SiH2I adsorbed on Si-terminated CoSi2(111) precovered with 2.7 Me-amd per nm², 1.49 nm² cell, Me-amd: N,N'-dimethylacetamidinate by rev-vdW-DF2 (remark: an adsorbed state may be short-lived; the layer has a lower arrangement that the search missed) => minimum adsorbate–surface Si–Co distance 2.27 Å, shortest Si(adsorbate)–Si(surface) bond length 2.73 Å, d(Si–H) in the adsorbate 1.51 Å, d(Si–I) in the adsorbate 2.61 Å